r²SCAN run on ZrGeO4 (space group I41/a) finished: calculated density = 6.02 g/cc, signed distance to the hull of all other phases (positive above) = -15 meV/atom, cohesive energy (E_coh) = 6.29 eV per atom
r²SCAN run on Pd-Au compound Pd2Au3 (space group Cmcm), (510) face finished: surface energy σ = 1.24 J m-2
diffusion Monte Carlo on cohesion (with LDA's fixed nodes, against r2SCAN+rVV10) run on NaSbI4 (space group P2/c) finished: DMC correction to the cohesive energy = -0.07 eV per atom
spin-polarised G₀W₀@HSE06 (with r2SCAN+U's spin-orbit coupling added) run on Ba3Fe2O6 (barium iron oxide) (space group I4/mmm) finished: conduction band edge spin splitting (HSE06+G0W0 with SOC) = 0.00 eV, SOC-corrected G₀W₀ bandgap (HSE06 starting point) = 3.48 eV, energy of the lowest unoccupied d state above the CBM (G0W0 on HSE06, with SOC) = 0.00 eV
r²SCAN run on NaNb6Se8 (sodium niobium selenide) (space group I-42m) finished: largest atomic magnetic moment = 1.35 μB, spontaneous magnetization = 0.00 T, absolute DOS spin polarization at EF = 0.00 %, energy gain of the FM state over the most stable alternative spin configuration = -270 meV per magnetic atom
r2SCAN+U run on perovskite RbMnF3 finished: ΔEf = -3.04 eV per atom
r2SCAN+rVV10 run on K2TeS4 (space group P1) finished: ΔEf = -0.64 eV per atom
r2SCAN+DMFT at 600 K with a fixed double counting, paramagnetic run on Mn13Ge2 (manganese germanide) (space group P-1) finished: computed paramagnetic-phase band gap from dynamical mean-field theory = 0.0 eV, maximum DMFT instantaneous local moment √⟨m_z²⟩ = 3.49 μB, largest persistent on-site moment along one axis in the paramagnetic DMFT solution = 3.25 μB